Simulation summary

* extra germanium atom in organosilicate glass (SiCOH) in which every Si bears one methyl group, q = 0 e, averaged over the simulation cells: PBEsol on r2SCAN geometries (remark: not checked against measurements; the glass is a bond-switching model; a lower path may be missing) barrier to migrate 10 Å from its lowest site 2.65 eV
* clean GaAs(001)-c(4×4)α, reaction H2S(g) → SH* + H* (dissociative adsorption; SH goes to the Ga atom and H to the As atom) at the two atoms of one dimer (bare Ga and bare As), the dimer is the middle one of its block, 1.28 nm² cell: RPBE//r2SCAN+rVV10 (remark: r2SCAN+rVV10 missed its lab check on barriers) activation barrier (from the adsorbed state) 0.77 eV, transition-state energy (relative to the separated reactants) 0.57 eV, reverse barrier 0.84 eV
* amorphous In-Ga-Zn oxide (In:Ga:Zn = 3:1:1), O atom (bonded to 3 In at 2.03 to 2.10 Å), defect-free, quenched sample 8: HSE06 on r2SCAN geometries (remark: such values missed their lab check; a learned potential made the glass) quadrupole coupling C_Q of ¹⁷O 4.54 MHz
* gas-phase ion-pair formation e⁻ + BMe2Ph → BMePh⁺ + CH3⁻ + e⁻: B2GP-PLYP-D3(BJ)//ωB97X-D3(BJ) (remark: not checked against measurements) thermochemical threshold energy at 0 K 10.06 eV
* S-substituted monoclinic HfO₂(1̄11) (5.3 S/nm² on O sites, starting from the bare surface), recoil ejection of HfS from the surface, HfS with its bridging ligands kicked collectively along the outward normal, 3 Hf–O + 2 Hf–S + 1 S–Hf bonds to the surface, Hf depth 1.44 Å below the top atom, cell area 1.31 nm², 0 K: r2SCAN molecular dynamics (remark: not checked against measurements; may be off, as the trajectory didn't conserve energy well; it passes close to another atom; the threshold for a recoil of one of its atoms alone could be quite different) threshold recoil energy (at which the Hf leaves as HfS2) 18.8 eV
* SiH₃SiH₂ on Ru/Si-terminated RuSi(110) (CsCl type) with 12.3 O/nm² precoverage, 0.97 nm² surface supercell: RPBE//rev-vdW-DF2 (remark: the same calculation in rev-vdW-DF2 missed its lab check on clean surfaces; the surface itself rearranges; the layer rearranges into a lower form than its reference; a bond is so stretched that an adsorbate may be little more than its pieces; an adsorbed state may be short-lived; the search may have missed a lower arrangement of the layer; may include a further rebuilding of the surface; the clean surface was searched harder than the layer) change in adsorption energy from the clean surface (positive if weaker) 2.26 eV
* an adlayer of C2H4 on Ir(100), 1.19 nm² cell: RPBE//rev-vdW-DF2 mean adsorption energy per adsorbate (negative if bound) (5.9 per nm²) -0.46 eV, mean adsorption energy per adsorbate (negative if bound) (6.7 per nm²) -0.33 eV
* inward diffusion of N at the Ru(10-11) surface, 1.5 N atoms/nm², from its most stable site on the surface to that up to 2.15 Å deep: rev-vdW-DF2 (remark: this method missed its lab check) overall barrier (without zero-point energy) 2.30 eV, zero-point correction to the barrier 0.01 eV, rate prefactor (300 °C) 4.5e+12 s⁻¹